Task: estimate the LAK result for CoIrGeSi (space group P21, monoclinic) (remark: doubtful).
Answer: density of states within about 0.2 eV of the Fermi level 0.209 states/eV per atom

Task: estimate the DFT (PBE) result for the Fe-Ni compound Fe5Ni3 (space group Cmmm, orthorhombic) (remark: doubtful).
Answer: density of states within about 0.2 eV of the Fermi level 1.085 states/eV per atom, spin polarisation near the Fermi level 27.59 % and largest spin moment on one atom 2.059 μB

Task: estimate the DFT (PBEsol) result for the Mn-Sn compound Mn3Sn (space group I4/mmm, tetragonal) (ε_biax = +1.2% in the (001) plane).
Answer: density of states within about 0.2 eV of the Fermi level 0.617 states/eV per atom, mean Fermi velocity 2.633 10⁵ m/s, spin polarisation near the Fermi level -65.55 %, largest spin moment on one atom 3.113 μB, energy relative to the unstrained cell 2.464 meV/atom and mean in-plane stress, positive in tension 2.541 GPa
When unstrained Mn3Sn (phase not stated) is measured, the ordered moment is 3 μB (for Mn, approximate, non-collinear 120 degree order).

Q: What does DFT (PBEsol) give for Ge5C3 (space group P3m1, trigonal) (4 GPa)?
A: The density of states within about 0.2 eV of the Fermi level is 0.290 states/eV per atom.

Q: What does r2SCAN meta-GGA give for the V-Mn compound V3Mn (space group Cmmm, orthorhombic) (+2.4% axial strain along [001] at fixed cross-section)?
A: The density of states within about 0.2 eV of the Fermi level is 0.982 states/eV per atom.

Q: What does DFT (PBE) give for hafnium niobium nitride (Hf3Nb2N5) (space group R-3m, rhombohedral) (3 GPa)?
A: The density of states within about 0.2 eV of the Fermi level is 0.305 states/eV per atom.

Task: estimate the DFT (PBE) result for Re3Fe3Pt2 (space group Amm2) (-4.5% uniaxial strain along [001]).
Answer: density of states within about 0.2 eV of the Fermi level 0.756 states/eV per atom, spin polarisation near the Fermi level 38.58 % and largest spin moment on one atom 1.857 μB

Q: What does DFT (PBEsol) give for HfWSbP (space group Imm2) (-2.4% biaxial strain in the (001) plane)?
A: The density of states within about 0.2 eV of the Fermi level is 0.182 states/eV per atom.